{"formula": "complexation reaction [WO4]²⁻ + C6H6O = [WO3(C6H5O)(OH)]²⁻ in water", "case": "ligand, in any protonation state: phenolate", "xc": "DLPNO-CCSD(T)/CBS//B3LYP-D4 plus ωB97M-V/SMD solvation with no outer waters", "remark": "not checked against measurements, and ωB97M-V/SMD's mean absolute error on binding constants is 9.3 log units", "log K value for the reaction at 25 °C": -5.6}
{"formula": "sinoite (Si2N2O)", "case": "boron on the silicon site paired with antisite oxygen on the nitrogen sublattice, charge +1, spin 1/2, about C1 symmetry, nucleus: O with 2 Si at 1.61 to 1.66 Å, 2.73 Å from the atom with the most spin", "xc": "HSE06", "p contribution to the site's PAW-sphere spin magnetisation [electrons]": 0.018}
{"formula": "MgSiO3 in the amorphous state", "case": "reaction Si-O + H2 → Si-H + H-O of one molecule with one Si-O bond, at the bond with the lowest transition state found", "xc": "rev-vdW-DF2 on r2SCAN+rVV10 geometries", "remark": "barely checked against measurements; a learned potential made the glass; probably about 0.2 eV too low, to judge by coupled cluster on molecules; the search is unsure in glasses with a metal", "energy barrier relative to the most stable pre-reaction complex at the bond [eV]": 1.38}
{"formula": "wurtzite ZnO", "sg": "P63mc", "case": "Li on Zn's site next to Li on Zn's site, in its lowest form at each charge", "xc": "DD-r2SCAN", "remark": "not checked against measurements", "Ω_rel at q = 0 [Å3]": 2.0, "slope of the defect formation energy versus biaxial strain in the (001) plane (tensile positive) for charge state 0 [meV/%]": -11, "strain sensitivity of the defect formation energy under [100] uniaxial tensile stress, signed minimum over orientations (q = 0) [meV/%]": -33, "strain derivative of the defect formation energy for uniaxial stress along [100] (tensile strain positive), charge state 0, maximum over defect orientations [meV/%]": 42}
{"formula": "wurtzite AlN", "sg": "P63mc", "case": "Cr on Al's site, net spin 4 μB at charge -1 and 5 μB at charge -2", "xc": "HISS", "remark": "such values missed their lab check", "photon energy of vertical emission on electron capture at charge -1, if radiative [eV]": 0.15, "vertical photoionization energy for electron emission from charge state -2 [eV]": 1.71, "classical (Franck-Condon) emission energy for radiative hole capture at charge -2 [eV]": 4.91, "Franck-Condon photoionization energy for hole release from charge -1 [eV]": 6.47}
{"formula": "Ge(111) surface with each topmost Ge atom bonded to one H atom", "case": "etch step (*Ge)GeCl3 + HCl(g) → *GeH + GeCl4(g) (HCl breaking the last Ge-Ge back bond), 1.25 nm² cell", "xc": "transition-state theory on r2SCAN+rVV10", "remark": "this method missed its lab check on barriers", "log10(r/s⁻¹) for barrier crossing per vacant site from the gas at 1 Torr and 25 °C": -30.2, "log10(r/s⁻¹) for barrier crossing per vacant site from the gas at 1 Torr and 250 °C": -16.1, "log10(r/s⁻¹) for barrier crossing per vacant site from the gas at 1 Torr and 600 °C": -8.4, "common logarithm of the rate coefficient in s⁻¹ for crossing the barrier from the adsorbed state at 25 °C": -24.7, "common logarithm of the rate coefficient in s⁻¹ for crossing the barrier from the adsorbed state at 250 °C": -9.2}
{"formula": "a-InGaZnO (In:Ga:Zn = 1:3:2)", "case": "O atom (of a hydroxyl; neighbours Ga at 1.91 Å (which has 4 O), Ga at 1.94 Å (5 O); H at 0.997 Å; 1.0 Å from the defect) at interstitial H (charge +1; as a hydroxyl; nearest metals Ga at 2.4 Å, Ga at 2.5 Å, Ga at 2.5 Å, Zn at 2.6 Å and In at 3.1 Å)", "xc": "r2SCAN", "remark": "such values missed their lab check; a learned potential made the glass; the sign means little, as η is near 1", "¹⁷O quadrupolar coupling constant C_Q [MHz]": -4.76, "η_Q": 0.86}
{"formula": "monoclinic InGaZnO4", "sg": "P2/m", "case": "tin on the gallium site paired with an indium vacancy, with its cations ordered, on the In site with 6 O neighbours at a mean 2.19 Å, net spin 2 μB at charge +2 and 1 μB at charge +1", "xc": "HSE06", "remark": "the same atoms are lower as another defect; such values missed their lab check", "effective vibrational energy ħΩ of the charge +2 state along the +2/+1 configuration coordinate [meV]": 27, "Franck–Condon energy E_FC in final charge state +1, from the ground-state geometry of initial charge state +2 [eV]": 1.20, "mean number of phonons emitted (Huang–Rhys factor) on relaxing in charge state +1 from the charge +2 geometry": 33, "effective vibrational energy ħΩ of the charge +1 state along the +2/+1 configuration coordinate [meV]": 32, "0 K emission peak width (FWHM) for capture of a CBM electron by the +2 charge state [eV]": 0.50}
{"formula": "gaseous Ta(NH2)2", "case": "name: diamidotantalum", "xc": "binary-encounter-Bethe (BEB) theory on G0W0 levels//ωB97X-D3(BJ)", "remark": "not checked against measurements", "peak electron-impact total ionization cross section (TICS) [Å²]": 12.9, "electron energy at the peak of the ionisation cross section [eV]": 62}
{"formula": "Si2H6 adsorbed on bare TiN(111), ending in Ti", "case": "coverage 1.08 per nm², intact", "xc": "RPBE", "remark": "the slab's magnetism is unchecked; at best metastable, as a reacted form is lower in r2SCAN+rVV10", "shortest adsorbate–surface H–Ti distance [Å]": 1.79}
{"formula": "clean tetragonal W2N(001) with the β-Mo2N structure", "case": "ordered monolayer of the carboxylic acid C9H18O2 (R-COOH → RCOO* + ½ H2, R = octyl), 3.64 molecules per nm², 2 per cell", "xc": "rev-vdW-DF2", "gauche defect count of the molecular tails [per cell]": 0, "average number of molecule–surface bonds [per molecule]": 2, "avg. bond length, adsorbate O to substrate W [Å]": 2.11}
{"formula": "amorphous In-Ga-Zn oxide (In:Ga:Zn = 3:1:1)", "case": "O atom (bonded to 1 In and 2 Ga; 2.98 Å from the defect) at an O vacancy (charge 0; the missing O was bonded to 4 In; nearest metals In at 1.8 Å, In at 1.9 Å, In at 2.3 Å, In at 2.8 Å and Zn at 3.8 Å)", "xc": "r2SCAN", "remark": "not checked against measurements; a learned potential made the glass; the structure isn't a minimum in HSE06; includes a lasting rearrangement of the glass; with the core hole its sign may differ", "ΔE_B(O 1s, initial state) with respect to the pristine-film O average [eV]": 0.31, "initial-state O 1s core-level binding energy shift relative to the same atom in the defect-free structure [eV]": 0.07}
{"formula": "amorphous gallium-zinc oxide (1:1 Ga:Zn)", "case": "Ga atom (bonded to 4 O; 3.55 Å from the defect) at interstitial H (charge -1; as H on metal; nearest metals Zn at 1.6 Å, Zn at 2.0 Å, Zn at 3.2 Å, Ga at 3.2 Å and Zn at 3.5 Å)", "xc": "r2SCAN", "remark": "such values missed their lab check; a learned potential made the glass; usually not the lowest form at this charge", "NQCC C_Q for Ga-71 [MHz]": 11.8, "η_Q": 0.79}
{"formula": "a-InGaZnO (In:Ga:Zn = 3:2:1)", "case": "Ga atom (with a share of the trapped electrons; neighbours O at 1.92, 1.95 and 2.04 Å; nearest metal In at 2.70 Å; 4.02 Å from the defect) at interstitial H (charge -1; as a hydroxyl; nearest metals Ga at 2.3 Å, In at 2.3 Å, In at 2.6 Å, In at 2.9 Å and Ga at 2.9 Å)", "xc": "LAK on r2SCAN geometries", "remark": "such values missed their lab check; a learned potential made the glass; it may ionize in a larger cell; metals trap two of the electrons, and in HSE06 such forms are almost never as stable as charge +1", "NQCC C_Q for Ga-71 [MHz]": -20.9, "η_Q": 0.72}
{"formula": "reaction Si2H6* → 2 SiH3* on Ni/Si-terminated NiSi(111) precovered with 1.9 dmap per nm²", "case": "1.54 nm² cell, dmap: 1-dimethylamino-2-propoxide", "xc": "harmonic transition-state theory on optB88-vdW//rev-vdW-DF2", "remark": "the same calculation in rev-vdW-DF2 missed its lab check on clean surfaces' barriers; an adsorbed state may be short-lived; the layer has a lower arrangement that the search missed", "200 °C forward rate constant, log10(k/s⁻¹)": 6.7, "300 °C forward rate constant, log10(k/s⁻¹)": 7.6, "400 °C forward rate constant, log10(k/s⁻¹)": 8.3}
{"formula": "antiferrodistortive SrTiO3", "case": "platinum on the titanium site, charge +1, spin 1/2, about C1 symmetry", "xc": "r2SCAN on HSE06 geometries", "remark": "some of the distortion may be the host's own", "N↑ − N↓ summed over all O atoms [electrons]": 0.61, "N↑ − N↓ summed over all Pt atoms [electrons]": 0.40, "N↑ − N↓ summed over all Sr atoms [electrons]": 0.01, "N↑ − N↓ summed over all Ti atoms [electrons]": -0.01}
{"formula": "C on O's site with added H near the interface of amorphous SiO2 on amorphous InGaZnO4", "case": "1.2 Å into the amorphous SiO2 from interface 1", "xc": "r2SCAN", "remark": "one site in one model; includes a wider rearrangement of the stack; an unsure charge correction; its depth differs with its charge; not checked against measurements", "E_b(H) at constant q = +2 (vs. free H atom, E_b > 0 means bound) [eV]": 1.90}
{"formula": "bare NiAl(110)", "case": "Cl atom (bonded to Nb, and to Al of the surface; one of 4 alike) of intact adsorbed NbCl5, coverage 1.08 per nm²", "xc": "r2SCAN+rVV10", "internuclear distance of the chlorine-niobium bond [Å]": 2.53, "Cl–Al(surf) bond length [Å]": 2.32, "height along the surface normal, measured from the adsorbate-free slab's topmost heavy atom [Å]": 2.5}
{"formula": "Ta–O bond cleavage in TaO(OH)2-OTaO(OH)2 (a cluster model of Ta2O5) by F⁻ in aqueous solution", "case": "4 further explicit waters, etchant at 1 mol/L, a path on which the metal first binds the new group", "xc": "ωB97M-V/SMD//B3LYP-D4", "remark": "this method missed its lab check; includes the metal's uptake of water; the metal may hold too few waters; forms with a further bridge, which can be much lower, were left out", "electronic energy of the post-reaction complex with respect to the separated reactants [kJ/mol]": -170.8}
{"formula": "hydrogen-passivated Si(110) surface with one H per outermost Si atom", "case": "C atom (in C5H3F6O2; bonded to H, O and 2 C) of reacted hexafluoroacetylacetone (enol) (turned into C5H3F6O2 (with H from the slab, on Si)), coverage 0.80 per nm²", "xc": "r2SCAN on r2SCAN+rVV10 geometries", "remark": "other products may be lower", "Bader atomic charge q(C) in the electronic ground state [e]": 0.56, "Q_Bader of C (final state, incl. core-hole charge) [e]": -0.53, "Bader electrons gained by the adsorbate upon core-hole creation (overestimates the charge transfer)": 0.16}
{"formula": "N diffusion along the Ir(111)/O-terminated α-quartz SiO2(0001) coincidence interface", "case": "matched at 13:4 surface cells, rotated by 13.9°, SiO2 strained by -0.4% and -0.4%", "xc": "r2SCAN", "remark": "this method missed its lab check; an idealized interface; some host atoms leave their sites in the lowest form", "E_a along [-101], with any defect formation energy included [eV]": 1.74, "E_a along [1-21], with any defect formation energy included [eV]": 1.74, "activation energy in the easiest direction minus the bulk value [eV]": -0.52, "lowest grain-boundary diffusion activation energy relative to bulk, including the segregation energy [eV]": -2.65}
{"formula": "HfO2:Sr (Pca2₁, 6.25% cation-site substitution, 3.12% of O sites vacant for charge balance)", "case": "(111) film at 0% biaxial strain, one quasi-random Hf30Sr2O62 cell, uniform polarization reversal with the polar and spacer layers swapping roles", "xc": "r2SCAN+rVV10", "remark": "not checked against measurements", "polarization reversal barrier [meV per formula unit]": 71.6, "energy of the polarization-reversed state with respect to the starting state, for a fixed dopant arrangement [meV per formula unit]": 56.7, "half of the polarisation reversal 2P_s along the c-axis [μC cm⁻²]": 46.3, "out-of-plane spontaneous polarization [μC cm⁻²]": 26.9}
{"formula": "initially clean α-Al2O3(1-102) after 1:2 replacement of oxygen by chlorine (6.6 O nm⁻² replaced)", "case": "reaction O(surface) + Cl2(g) → 2 Cl(surface) + 1/2 O2(g), 1.22 nm² cell", "xc": "HSE06//r2SCAN+rVV10", "remark": "not checked against measurements; a rebuilt layer, which a real surface needn't reach", "mean differential reaction energy over the range from zero to this coverage [eV]": 0.22}
{"formula": "Al(CH3)3* → Al(CH3)2* + CH3* on Ru(0001) precovered with 5.9 Cl atoms/nm²", "case": "1.02 nm² cell", "xc": "harmonic transition-state theory on RPBE//rev-vdW-DF2", "remark": "may be too fast, as any rise to the separated fragments isn't counted; the reactant is unbound in this method, so this means little", "200 °C forward rate constant, log10(k/s⁻¹)": 12.0, "300 °C forward rate constant, log10(k/s⁻¹)": 12.2, "400 °C forward rate constant, log10(k/s⁻¹)": 12.3}